First-principles data

compound & symmetry & case & functional & remark & result \\
\hline
VMo & Fd-3m & (110) surface, 8.6 Å film & v2-sregTM & - & work function 4.73 eV \\
NbFeRh6 & P4/mmm & neutral Fe-on-Nb antisite, 32-atom cell & PBEsol & - & density of states within about 0.4 eV of the Fermi level 0.951 states/eV per atom; spin polarisation near the Fermi level 13.01 %; net spin moment of the cell 17.71 μB; largest spin moment on one atom 3.039 μB \\
Sc-Ru-Al compound Sc$_2$Ru$_3$Al & Cmmm, No. 65 & (010)-oriented surface, 13.1-Å-thick slab & HSE06 & - & calculated band gap 0.00 eV \\
Ta-Nb compound Ta$_{10}$Nb$_3$ & P$\bar{1}$, No. 2 & - & HSE06 & - & density of states within about 0.4 eV of the Fermi level 1.095 states/eV per atom \\
Ta-Mo compound Ta$_3$Mo$_2$ & I4/mmm, No. 139 & neutral interstitial H, 25-atom host supercell, Mo-rich regime & BLYP & doubtful: it includes the strain energy of another functional's geometry & defect formation energy -0.09 eV \\
ScSeCl & - & neutral Cl-on-Se antisite in a sheet, pure-element reservoirs, 36-atom supercell & SevenNet-0 (machine-learned potential) & - & defect formation energy -0.96 eV \\
Ag2ZnCoTeO6 & C2 & - & MACE-MPA-0 (machine-learned potential) & - & bulk modulus 69 GPa \\
CaPdAlSi$_2$ (calcium palladium aluminum silicide) & I$\bar{4}$m2, No. 119 & (100)-oriented surface, 8.1-Å-thick slab & r2SCAN & - & surface energy 1.19 J/m2 \\
Sc-Co-Zn compound Sc$_2$Co$_2$Zn & Immm, No. 71 & (100)-oriented surface, 11.8-Å-thick slab & r2SCAN+rVV10 & - & surface energy 2.02 J/m2 \\
Sr3Mg2Cu2As4 & P-3m1 & In substituting for Mg, 25% In & HSE06 & - & calculated gap between filled and empty levels 0.000 eV \\
AgCuIn$_2$Sn$_2$S$_8$ & Imm2, No. 44 & neutral Sn-on-S antisite (next to 1 Cu, 1 In and 2 Sn), pure-element reservoirs, 28-atom supercell & r2SCAN & doubtful: it includes the strain energy of another functional's geometry & defect formation energy 2.87 eV \\
Ti5S4 & I4/m & Se substituting for S, 1 in 12 & r2SCAN & - & density of states within about 0.4 eV of the Fermi level 0.724 states/eV per atom \\
Ga$_4$Ge$_2$SeS & I$\bar{4}$, No. 82 & - & r2SCAN & - & transverse speed of sound in a polycrystal 2.762 km/s; elastic Debye temperature 321.4 K \\
BeCd$_4$Te$_5$ (beryllium cadmium telluride) & I$\bar{4}$, No. 82 & substitutional Au on the Cd site, on 1 of 12 sublattice sites & mBEEF & doubtful: it includes the strain energy of another functional's geometry & substitution energy 1.42 eV \\
Nb-Rh-Au compound Nb$_2$RhAu$_2$ & Immm, No. 71 & (001)-oriented surface, 14.3-Å-thick slab & r2SCAN & - & surface energy 1.70 J/m2 \\
YInV$_2$O$_8$ (yttrium indium vanadium oxide) & I$\bar{4}$m2, No. 119 & substitutional Ta on the vanadium site (site 2 of 2), on 1 of 6 sublattice sites & DD-r2SCANH & - & calculated widest gap near the Fermi level 5.270 eV; calculated gap between filled and empty levels 5.270 eV \\